Calculated properties

DFT-HSE06 gives an O vacancy with added N near the interface of nitrided SiO2 on the polar faces of 4H-SiC (nitrided a-SiO₂ on 4H-SiC(0001), Si face, interface 1, 0.9 Å into the SiO₂) (remark: one site in one model; not checked against measurements) a passivation reaction energy (negative if exothermic) exchanging atoms with N2 molecules (Fermi level at mid-gap of 4H-SiC) of -0.35 eV and a passivation reaction energy (negative if exothermic) from NH3, releasing 3/2 H2 (Fermi level at mid-gap of 4H-SiC) of 0.76 eV.

DFT-r2SCAN predicts that oxygen-vacancy–nitrogen complex near the interface of an amorphous Al₂O₃ film on amorphous InGaZnO₄ (2.5 Å into the a-InGaZnO₄ from interface 2) (remark: one site in one model; a nearby site is lower; a lower state of another sort isn't counted; a lower structure may be missing; the defect moves or rebonds away from this site; an unsure charge correction; not checked against measurements) has a passivation reaction energy (negative if exothermic) exchanging atoms with N2 molecules (Fermi level at mid-gap of amorphous InGaZnO4) of -0.16 eV and a passivation reaction energy (negative if exothermic) from NH3, releasing 3/2 H2 (Fermi level at mid-gap of amorphous InGaZnO4) of 0.83 eV.

DFT-r2SCAN predicts that an O vacancy with added N near the interface of amorphous HfO2 on amorphous SiO2 (1.2 Å into the amorphous HfO2 from interface 1) (remark: one site in one model; a nearby site is lower; a lower state of another sort isn't counted; a lower structure may be missing; not checked against measurements) has a passivation reaction energy (negative if exothermic) exchanging atoms with N2 molecules (Fermi level at mid-gap of amorphous HfO2) of -0.71 eV and a passivation reaction energy (negative if exothermic) from NH3, releasing 3/2 H2 (Fermi level at mid-gap of amorphous HfO2) of 0.28 eV.

HSE06+D3(BJ) predicts that an O vacancy with added N near the interface of amorphous Al2O3 on monolayer MoS2 (1.5 Å into the amorphous Al2O3 from interface 1) (remark: one site in one model; includes a wider rearrangement of the stack; a lower structure may be missing; its depth differs with its charge; not checked against measurements) has a passivation reaction energy (negative if exothermic) exchanging atoms with N2 molecules (Fermi level at mid-gap of monolayer MoS2) of 2.41 eV and a passivation reaction energy (negative if exothermic) from NH3, releasing 3/2 H2 (Fermi level at mid-gap of monolayer MoS2) of 3.53 eV.

HISS gives a regular Si-Si bond with an added N atom near the Si₄O₅N₂/Si(001) interface (0.1 Å into the a-Si₄O₅N₂ from interface 2) (remark: one site in one model; a lower state of another sort isn't counted; not checked against measurements) a passivation reaction energy (negative if exothermic) exchanging atoms with N2 molecules (Fermi level at mid-gap of Si) of -0.92 eV and a passivation reaction energy (negative if exothermic) from NH3, releasing 3/2 H2 (Fermi level at mid-gap of Si) of 0.31 eV.